Computed values

Within PBEsol on HSE06 geometries, a regular Si-Si bond with added NH (charge 0; 1.2 Å into the Si from the interface; nearest its centre are N at 0.2 Å, H at 1.1 Å and Si at 1.6 Å) in a stack of SiO2 film on the Si(001) substrate in model 3 (remark: atoms' shifts narrowly missed their lab check; one small model of the interface) is found to have a defect-induced Si 2p core-level binding energy shift (initial-state approximation, single atom at 1.6 Å from the defect centre, lower-valued of 2 groups there) of -0.07 eV, an initial-state Si 2p BE shift due to the defect for the atom with the higher of 2 distinct values 1.6 Å from its center of 0.20 eV, an initial-state O 1s binding energy shift due to the defect, for a single atom 2.5 Å from the defect centre of 0.13 eV, an initial-state O 1s binding energy shift due to the defect, for a single atom 2.6 Å from the defect centre of -0.06 eV, an initial-state O 1s binding energy shift due to the defect, for a single atom 2.7 Å from the defect centre of -0.02 eV and an initial-state O 1s binding energy shift due to the defect, for a single atom 2.9 Å from the defect centre of 0.14 eV.
A Si dangling bond (backed by three Si) (charge -1; 0.5 Å into the Si0.75Ge0.25 from the interface; nearest its centre are Si at 0.0 Å, Si at 2.4 Å and Si at 2.4 Å) in a stack of SiO2 on Si0.75Ge0.25(001) strained to Si was studied in PBEsol on HSE06 geometries (remark: atoms' shifts narrowly missed their lab check; one small model of the interface; the alloy is an ordered stand-in), where its initial-state Si 2p binding energy shift due to the defect, for a single atom 0.0 Å from the defect centre equals -0.96 eV, its defect-induced Si 2p core-level binding energy shift (initial-state approximation, single atom at 2.4 Å from the defect centre, lower-valued of 2 groups there) equals -0.53 eV, its defect-induced initial-state Si 2p binding-energy shift averaged over 2 atoms 2.4 Å from the defect center (higher-valued of 2 site types at that distance) equals -0.45 eV, its initial-state O 1s binding energy shift due to the defect, for a single atom 3.2 Å from the defect centre equals -0.28 eV, its initial-state O 1s binding energy shift due to the defect, for a single atom 3.3 Å from the defect centre equals -0.47 eV and its initial-state O 1s binding energy shift due to the defect, for a single atom 3.5 Å from the defect centre equals -0.29 eV.
Within PBEsol on HSE06 geometries, interstitial H (charge -1; 0.7 Å into the amorphous SiO2 from the interface at the Si face (0001) of 4H-SiC; nearest its centre are H at 0.0 Å, Si at 1.5 Å and H at 2.0 Å) in a stack of 4H-SiC substrate with its polar faces covered by nitrided SiO2 (remark: atoms' shifts narrowly missed their lab check; one small model of the interface) is found to have a change in Si 2p binding energy on introducing the defect (initial-state model, 2-atom average for the lower-valued of 2 kinds of site 3.3 Å from the defect centre) of -0.41 eV, an initial-state Si 2p BE shift due to the defect for the atom with the higher of 2 distinct values 3.3 Å from its center of -0.27 eV, a defect-induced Si 2p core-level binding energy shift (initial-state approximation, single atom at 3.4 Å from the defect centre, lower-valued of 2 groups there) of -0.49 eV, an initial-state Si 2p BE shift due to the defect for the atom with the higher of 2 distinct values 3.4 Å from its center of -0.40 eV, an initial-state N 1s binding energy shift due to the defect, for a single atom 3.4 Å from the defect centre of -0.67 eV and an initial-state O 1s binding energy shift due to the defect, for a single atom 3.5 Å from the defect centre of -0.34 eV.